Compound, Space group, Theory, Remark, Elastic Debye temperature θD [K]
CaInSe2, P4/mmm, DFT-r2SCAN, -, 241.3
Ni2RhCo3Al2, "Fmmm, no. 69", PET-OMat-S (machine-learned potential), -, 364.6
Al3P2As, "Pmn2_1, no. 31", PET-OMAD-S (machine-learned potential), -, 451.1
RuMoVTi, "F-43m, no. 216", DFT-PBEsol, -, 464.9
BaCuF4, P4/mbm, PBE0, -, 292.5
TiTaN2, "Cmc2_1, no. 36", DFT-PBEsol, -, 676.7
LiLaNBr, R3m, DFT-PBEsol, -, 213.6
PdBaO3, "C2/m, no. 12", MACE-MPA-0 (machine-learned potential), -, 272.4
LaYGaIn, F-43m, DFT-PBEsol, -, 238.1
Y4LaSi2O12, "C2/m, no. 12", SevenNet-0 (machine-learned potential), -, 509.6
Zn4BeS3Te2, "R3m, no. 160", DFT-PBEsol, -, 296.7
Mo2WTaP4, "Pmm2, no. 25", DFT-PBEsol, -, 514.1
rock-salt YSb, Fm-3m, DFT-PBEsol, doubtful, 270.6
Ni2PtZnN, "P4/mmm, no. 123", DFT-PBEsol, -, 355.1
PdCaTe, "P-6m2, no. 187", DFT-PBEsol, -, 219.2
Ga6N2P2SbAs, P1, PET-MAD-S 1.6 (machine-learned potential), -, 393.7
Sr2LaTaSe6, R-3, DFT-PBEsol, -, 205.2
Al2GaNP2, "Cm, no. 8", PET-MAD-S 1.6 (machine-learned potential), -, 582.2
Ca2LiPO, "P4/mmm, no. 123", DFT-PBEsol, -, 594.6
AgRu, "P4/mmm, no. 123", DFT-PBEsol, -, 314.7
TaZrWSi6, Fmm2, DFT-PBEsol, -, 564.6
Ag2CaGe, "R-3m, no. 166", DFT-PBEsol, -, 208.9
Ru2CuAl3, Cmmm, DFT-HSE06, -, 563.4
SnZnSe, "P3m1, no. 156", DFT-HSE06, -, 221.9
SrLaAgCu, F-43m, DFT-PBEsol, -, 204.3
AlIn3SbAs3, "Pmm2, no. 25", PET-OMAD-S (machine-learned potential), -, 241.4
AlInPSb, "P222_1, no. 17", PET-OMAD-S (machine-learned potential), -, 267.5
Y4PSb3, Cmmm, DFT-r2SCAN, -, 305.3
CoAlSi, P21/m, DFT (LDA), -, 600.1
SrMg2Au, Cmcm, DFT-HSE06, -, 215.5
Mg4Al, Immm, DFT-PBEsol, -, 425.9
GaCo2Y3, "P4/mmm, no. 123", DFT-PBEsol, -, 296.9